Relaxed structures from a DFT study of atomic N adsorbed on bare Si(111), with adatoms and rest atoms (2×2)

They can include metastable forms and reference structures, such as a clean host or a free molecule. Learned potentials proposed many of the starting structures, and made any amorphous part.

A slab (H12NSi75, net moment 1 μB), relaxed in r2SCAN+rVV10 with the first 36 atoms held:
88
Lattice="13.3149 0 0 -6.6574 11.531 0 0 0 27" pbc="T T F"
H 2.221 0.004 5
H 8.894 0.004 5.002
H 5.543 1.939 5.002
H 12.199 1.91 5.002
H 2.236 3.848 5.002
H 8.879 3.847 5
H -1.115 5.782 5.002
H 5.541 5.754 5.002
H -4.421 7.691 5.002
H 2.221 7.691 5
H -1.116 9.598 5.002
H 5.543 9.626 5.002
Si 2.219 0 6.497
Si 8.877 0 6.497
Si -1.11 1.922 6.497
Si 5.548 1.922 6.497
Si 2.219 3.844 6.497
Si 8.877 3.844 6.497
Si -1.11 5.766 6.497
Si 5.548 5.766 6.497
Si -4.438 7.687 6.497
Si 2.219 7.687 6.497
Si -1.11 9.609 6.497
Si 5.548 9.609 6.497
Si 0 0 7.282
Si 6.657 0 7.282
Si 3.329 1.922 7.282
Si 9.986 1.922 7.282
Si 0 3.844 7.282
Si 6.657 3.844 7.282
Si -3.329 5.766 7.282
Si 3.329 5.766 7.282
Si 0 7.687 7.282
Si 6.657 7.687 7.282
Si -3.329 9.609 7.282
Si 3.329 9.609 7.282
Si 0.068 0 9.623
Si 3.296 1.866 9.621
Si 9.953 1.999 9.628
Si 6.734 3.852 9.632
Si 9.965 5.726 9.631
Si 3.287 5.823 9.628
Si 0.034 7.687 9.631
Si 3.293 9.559 9.631
Si -3.364 9.675 9.617
Si 6.654 0.012 9.662
Si -0.008 3.83 9.658
Si 6.679 7.682 9.662
Si 11.095 0.015 10.065
Si 4.44 3.847 10.066
Si -2.243 7.714 10.147
Si 4.451 0.005 10.505
Si 1.106 1.931 10.512
Si 7.764 1.911 10.521
Si -2.201 3.853 10.531
Si 1.087 5.742 10.493
Si 7.775 5.778 10.538
Si 4.468 7.687 10.481
Si 1.089 9.622 10.498
Si 7.761 9.602 10.508
Si 4.505 3.797 12.334
Si 4.465 11.488 12.334
Si -2.171 7.614 12.403
Si 1.201 1.762 12.915
Si 7.872 2.045 12.928
Si 11.006 3.811 12.934
Si 1.11 5.701 12.895
Si 4.438 7.657 12.884
Si 1.111 9.588 12.912
Si -5.452 9.713 12.902
Si -2.348 11.527 12.896
Si 7.881 5.637 12.953
Si 12.174 1.798 13.436
Si 5.535 1.978 13.443
Si 2.389 3.776 13.448
Si 9.029 0.011 13.467
Si 5.541 5.612 13.47
Si 2.214 7.641 13.537
Si -4.325 7.695 13.512
Si -1.206 9.527 13.522
Si 5.535 9.699 13.457
Si -1.177 5.811 13.643
Si 8.923 3.825 14.041
Si -4.416 11.506 14.016
Si 4.465 3.794 14.739
Si 4.478 11.53 14.738
Si -2.333 7.858 14.914
N -1.501 6.452 15.186

A slab (H12NSi75, net moment 3 μB), relaxed in r2SCAN+rVV10 with the first 36 atoms held:
88
Lattice="13.3149 0 0 -6.6574 11.531 0 0 0 27" pbc="T T F"
H 2.221 0.004 5
H 8.894 0.004 5.002
H 5.543 1.939 5.002
H 12.199 1.91 5.002
H 2.236 3.848 5.002
H 8.879 3.847 5
H -1.115 5.782 5.002
H 5.541 5.754 5.002
H -4.421 7.691 5.002
H 2.221 7.691 5
H -1.116 9.598 5.002
H 5.543 9.626 5.002
Si 2.219 0 6.497
Si 8.877 0 6.497
Si -1.11 1.922 6.497
Si 5.548 1.922 6.497
Si 2.219 3.844 6.497
Si 8.877 3.844 6.497
Si -1.11 5.766 6.497
Si 5.548 5.766 6.497
Si -4.438 7.687 6.497
Si 2.219 7.687 6.497
Si -1.11 9.609 6.497
Si 5.548 9.609 6.497
Si 0 0 7.282
Si 6.657 0 7.282
Si 3.329 1.922 7.282
Si 9.986 1.922 7.282
Si 0 3.844 7.282
Si 6.657 3.844 7.282
Si -3.329 5.766 7.282
Si 3.329 5.766 7.282
Si 0 7.687 7.282
Si 6.657 7.687 7.282
Si -3.329 9.609 7.282
Si 3.329 9.609 7.282
Si 0.056 0.001 9.62
Si 3.29 1.864 9.625
Si 9.967 1.976 9.626
Si 6.726 3.847 9.634
Si 9.975 5.73 9.633
Si 3.29 5.828 9.63
Si 0.037 7.691 9.632
Si 3.297 9.566 9.627
Si -3.371 9.676 9.618
Si 0.008 3.827 9.655
Si 6.669 7.701 9.658
Si -0.009 11.527 9.658
Si 11.097 0.002 10.115
Si 4.432 3.846 10.068
Si -2.238 7.721 10.15
Si 4.447 0.005 10.506
Si 1.103 1.924 10.525
Si 7.764 1.899 10.491
Si -2.19 3.846 10.505
Si 1.089 5.745 10.492
Si 7.771 5.789 10.497
Si 4.463 7.691 10.49
Si 1.094 9.62 10.506
Si 7.758 9.61 10.516
Si 4.479 3.799 12.341
Si -2.177 7.62 12.408
Si 4.463 11.489 12.378
Si 1.178 1.756 12.929
Si 7.813 1.899 12.896
Si -2.155 3.784 12.908
Si 1.12 5.712 12.895
Si 7.807 5.755 12.914
Si 4.441 7.696 12.894
Si 1.121 9.602 12.92
Si -5.49 9.728 12.907
Si -2.362 11.517 12.9
Si 12.172 1.723 13.526
Si 5.497 1.978 13.458
Si 2.367 3.768 13.454
Si 8.928 3.823 13.541
Si 5.489 5.624 13.482
Si -4.321 7.743 13.527
Si 2.217 7.652 13.538
Si -1.196 9.53 13.525
Si 5.513 9.733 13.528
Si 2.42 11.506 13.548
Si -1.161 5.836 13.649
Si -4.426 11.504 14.019
Si 4.44 3.796 14.757
Si -2.324 7.875 14.927
Si 4.483 11.505 14.971
N -1.51 6.457 15.193
